HSE06 ΔSCF on r2SCAN+rVV10 geometries run on bare monoclinic HfO2(-111), surface Hf atom (bonded to 6 O, and to F of the adsorbate; 0.9 Å below the adsorbate-free surface's top heavy atom; one of 3 alike) beside reacted F2 (split into 2 × F (on Hf)), coverage 0.76 per nm² (remark: its lab check passed, but had no case like this; other products may be lower; less sure for a transition metal in a compound) finished: Hf 4f7/2 CLS relative to the substrate component = 0.00 eV